Co2 I1 Sr2 in P6₃/mmc was studied in r2SCAN (remark: the magnetic order is undecided), where its maximum local magnetic moment equals 1.73 μB, its magnetisation μ_0M equals 0.00 T, its Fermi-level spin polarization magnitude equals 0.00 % and its energetic preference for ferromagnetism over the lowest-lying alternative ordering equals -0.8 meV per magnetic atom. Within r2SCAN, Co4 Ho1 Th1 in F4̄3m (remark: 4f moments left out) is found to have a maximum local magnetic moment of 1.19 μB, a magnetisation μ_0M of 0.39 T, a Fermi-level spin polarization magnitude of 30 % and an energetic preference for ferromagnetism over the lowest-lying alternative ordering of 8 meV per magnetic atom. Within r2SCAN, Co3 Ge1 Nb2 in P6₃/mmc is found to have a maximum local magnetic moment of 1.88 μB, a magnetisation μ_0M of 0.91 T, a Fermi-level spin polarization magnitude of 17 % and an energetic preference for ferromagnetism over the lowest-lying alternative ordering of 44 meV per magnetic atom. Ag1 Mo7 Se16 in Cm was studied in r²SCAN+rVV10, where its maximum local magnetic moment equals 0.35 μB, its magnetisation μ_0M equals 0.00 T and its energetic preference for ferromagnetism over the lowest-lying alternative ordering equals -5 meV per magnetic atom. Within r²SCAN+rVV10, Al3 Co1 Y10 in P6₃/mmc (remark: the magnetic order is undecided) is found to have a maximum local magnetic moment of 0.63 μB, a magnetisation μ_0M of 0.04 T, a Fermi-level spin polarization magnitude of 13 % and an energetic preference for ferromagnetism over the lowest-lying alternative ordering of 4 meV per magnetic atom. NpRuGa2 in P21/m was studied in r2SCAN, where its maximum local magnetic moment equals 3.27 μB, its magnetisation μ_0M equals 0.58 T, its Fermi-level spin polarization magnitude equals 48 % and its energetic preference for ferromagnetism over the lowest-lying alternative ordering equals 5 meV per magnetic atom. Within r²SCAN+rVV10, Ni23 Zr6 in Fm3̄m (remark: the magnetic order is undecided) is found to have a maximum local magnetic moment of 0.37 μB, a magnetisation μ_0M of 0.13 T, a Fermi-level spin polarization magnitude of 38 % and an energetic preference for ferromagnetism over the lowest-lying alternative ordering of 4 meV per magnetic atom. Within r2SCAN, UFe2Si2 in I4/mmm is found to have a maximum local magnetic moment of 2.53 μB, a magnetisation μ_0M of 0.32 T, a Fermi-level spin polarization magnitude of 21 % and an energetic preference for ferromagnetism over the lowest-lying alternative ordering of -5 meV per magnetic atom.